Al1 B5 N1 P5 [P31m] by PBEsol+D3 → hole effective mass mh* harmonically averaged over directions 0.384 mₑ
As1 O4 P1 [Pnma] by PBEsol+D3(BJ) → hole effective mass mh* harmonically averaged over directions 3.290 mₑ
Ge1 In1 O7 Si1 Y1 [P1] by GGA-PBE (remark: doubtful) → hole effective mass mh* harmonically averaged over directions 2.071 mₑ
Zr4Co4Bi3Sb [P-43m] by GGA-PBE → hole effective mass mh* harmonically averaged over directions 1.223 mₑ, shear modulus (VRH average) 66.35 GPa, Hill-averaged Young's modulus 168.8 GPa, highest zone-center phonon frequency of the computed cell 240.3 cm⁻¹, ΔE_mix vs. F-43m ZrCoBi and F-43m ZrCoSb 2.519 meV/atom, Poisson's ratio (Voigt–Reuss–Hill average) 0.272
Mg3ZnGe2Si2N8 [P1] by GGA-PBE → hole effective mass mh* harmonically averaged over directions 1.361 mₑ, ΔE_mix vs. Pc Mg2GeSiN4 and Pc Zn2GeSiN4 -4.081 meV/atom
cubic sodium trifluorozincate by SCAN (remark: doubtful) → hole effective mass mh* harmonically averaged over directions 1.103 mₑ
In1 O8 V2 Y1 [I-4] by GGA-PBE → hole effective mass mh* harmonically averaged over directions 2.317 mₑ
SbPO4 (antimony orthophosphate) [P21/m] by PBE+D4 → hole effective mass mh* harmonically averaged over directions 0.812 mₑ
S1 Se7 Sn4 [R3m] by GGA-PBE (remark: doubtful: the gap is so narrow that the bands may be inverted) → hole effective mass mh* harmonically averaged over directions 0.610 mₑ
Al1 O6 Sc2 Y1 [R3] by DFT-LDA (remark: doubtful) → hole effective mass mh* harmonically averaged over directions 2.262 mₑ
Br3 Cl3 Cs2 Pt1 [R3m] by r2SCAN+D3(BJ) (remark: doubtful) → hole effective mass mh* harmonically averaged over directions 1.878 mₑ
hexagonal tungstia [P6/mmm] by GGA-PBE (remark: doubtful) → hole effective mass mh* harmonically averaged over directions 1.961 mₑ